First-principles data

According to DD-r²SCANH, SrN₃Br (P2₁/m, #11) has a theoretical minimum direct band gap of 6.635 eV.